* Cs1 O6 Te2 [R-3m]: r²SCAN (remark: no self-trapped carrier was found) self-trapping energy of the electron polaron 0.00 eV, energy gain from electron self-localization on a metal or metalloid atom 0.00 eV
* rutile (TiO2): r²SCAN self-trapping energy of the electron polaron 0.10 eV, electron polaron level below the CBM 0.72 eV, Ti-site electron polaron level below the conduction band edge 0.72 eV
* barium aluminum titanium oxide (BaAl2Ti2O8) [C2/c]: r²SCAN self-trapping energy of the electron polaron 1.19 eV, electron polaron level below the CBM 2.53 eV
* Lu2HgO4 [Fd-3m]: r²SCAN (remark: no self-trapped carrier was found) self-trapping energy of the electron polaron 0.00 eV